Computed values

## clausthalite (lead monoselenide)
HSE06 results
computed band gap: 0.65 eV
experimental value: band gap 0.27 eV (halite)

## α-germanium(II) selenide
rev-vdW-DF2 results
energy of formation: -0.26 eV per atom
experimental value: formation enthalpy -50.3 kJ/mol (298.15 K)

## wurtzite zinc monoselenide, (10-10) slab, 13.8 Å film
rev-vdW-DF2 results
remark: doubtful: it includes the strain energy of another functional's geometry
surface energy: 0.44 J/m²
experimental value: ZnSe (F-43m): surface energy 0.6 J/m² ((110) face, fracture energy, fracture experiments)

## scandium orthotantalate (No. 119)
SevenNet-0 (machine-learned potential) results
energy of formation: -3.22 eV per atom

## AlInO3 (No. 194), (10-10) slab, 5.7 Å film
rev-vdW-DF2 results
electron affinity: 4.68 eV

## hafnium zirconate (No. 11), (010) slab, 7.1 Å film
HSE06@PBE results
ionization potential: 7.01 eV

## WMoN2 (P3m1), neutral N vacancy (site 3 of 4), 32-atom cell
PBEsol results
density of states within about 0.4 eV of the Fermi level: 0.412 states/eV per atom

## Cd4SeTe3 (No. 160), (11-20) slab, 9.2 Å film
PBE results
surface energy: 0.19 J/m²

## InGaP2 (No. 156), (11-20) slab, 8.0 Å film
PBEsol results
ionization potential: 5.44 eV

## AuCu5, thin film exposing the (001) face, about 13 Å thick ({111} on the underlying cubic axes)
r2SCAN results
density of states within about 0.2 eV of the Fermi level: 0.294 states/eV per atom

## WSiC2 (No. 160)
PET-OMat-S (machine-learned potential) results
bulk modulus: 216 GPa

## Li2Sr2CTe (No. 31), neutral tellurium self-interstitial, 24-atom cell, from the pure elements
PBE+D4 results
remark: doubtful: it includes the strain energy of another functional's geometry
defect formation energy: -0.37 eV

## IrRu3 (No. 44)
PBEsol results
energy of formation: -0.04 eV per atom

## InGaSb2 (No. 31), (100) slab, 8.8 Å film
HSE06 results
electron affinity: 3.58 eV

## rubidium fluoride (No. 225), (001) slab, 16.4 Å film
PBEsol results
remark: doubtful: it includes the strain energy of another functional's geometry
surface energy: 0.21 J/m²

## Sn3Si3N8 (No. 6), germanium substituting for silicon (site 2 of 3), 1 in 6
HSE06@PBE results
computed widest gap near the Fermi level: 2.781 eV
computed gap between filled and empty levels: 2.781 eV

## MgZnO2 (P3m1), (11-20) surface, 9.8 Å film
PBEsol+U results
remark: doubtful: it includes the strain energy of another functional's geometry
surface energy: 1.25 J/m²

## diamond cubic elemental silicon (No. 227), substitutional phosphorus dopant, 3.12% P
MS2 results
computed widest gap near the Fermi level: 1.042 eV
computed gap between filled and empty levels: 0.000 eV
experimental value: undoped Si (adamantine, Fd-3m): band gap 1.12 eV (300 K)

## HgMg3S2Se2 (P3m1), (11-20) surface, 4.1 Å film
LDA results
electron affinity: 3.45 eV

## Pb2Si3Ge (No. 187)
PBE results
density: 5.721 g/cm³
mean distance to the nearest neighbour: 2.519 Å
lattice constant a: 4.249 Å
lattice constant c: 21.21 Å
mean distance from Ge to its 4 nearest neighbours: 2.529 Å
mean distance from Si to its 4 nearest neighbours: 2.594 Å

## Ti3C2N (No. 71)
PET-OMAD-S (machine-learned potential) results
transverse speed of sound in a polycrystal: 5.739 km/s
elastic Debye temperature: 888.3 K

## Ba2ZrPbO6 (No. 123)
r2SCAN results
lattice constant a: 4.250 Å
lattice constant c: 8.459 Å
density: 7.273 g/cm³
mean distance to the nearest neighbour: 2.282 Å
mean distance from Pb to its 6 nearest neighbours: 2.136 Å

## B2 RuAl (Pm-3m), neutral Ru vacancy, 32-atom cell
PBEsol results
density of states within about 0.4 eV of the Fermi level: 0.723 states/eV per atom

## TaTiC2 (No. 123)
AM05 results
remark: doubtful: it includes the strain energy of another functional's geometry
energy of formation: -0.88 eV per atom